Q: What does dielectric-dependent r2SCAN hybrid on r2SCAN geometries give for V substituting for Si at the 90° Shockley partial in Si (silicon) (Fd3̄m) (Burgers vector 1/6⟨112⟩, line along ⟨110⟩, glide plane (111), core structure: glide set, with the double-period reconstruction, one defect per 15.4 Å of line) (remark: the same calculation in r2SCAN missed its lab check)?
A: The binding energy to the dislocation in charge state -1 (positive = attractive) is 0.91 eV.

Q: What does r2SCAN+rVV10 give for Lu-doped layered hexagonal Al₀.₈₃Sc₀.₁₇N (8.33% of cation sites, layers held flat) (zero pressure, one Al₃₆Sc₈Lu₄N₄₈ SQS) (remark: not checked against measurements)?
A: The a-axis lattice constant is 3.408 Å and the c is 4.290 Å.